crystal & symmetry & functional & electronic DOS in a window of about ±0.2 eV centered on the Fermi energy [states/eV per atom] \\
\hline
Hf3Ti2CN4 & R3m, rhombohedral & AM05 & 0.338 \\